formula  system  theory  remark  Arrhenius activation energy of desorption of the gaseous product (250 °C) [eV]  log10 of the rate constant of desorption of the gaseous product in s⁻¹ (250 °C)
amorphous SiO2 with a methylated surface, used as a model of SiOCH, having 2.8 Si-CH3 and 1.4 OH per square nanometer  reaction O-H* + Ru(EtCp)2 → O-Ru(EtCp)* + EtCpH (Ru(EtCp)2 = bis(ethylcyclopentadienyl)ruthenium) at a full inhibitor layer of bis(dimethylamino)dimethylsilane (bound by SiMe2(NMe2)2 + H* → SiC4H12N* + C2H7N; 0.7 per nm²), at a gas pressure of 10 Pa, in a 1.45 nm² simulation cell  transition-state theory on optB88-vdW//r²SCAN+rVV10  not checked against measurements; one patch of a glass that a learned potential made; the slab may have a lower form; with estimated vibrations  1.42  5.5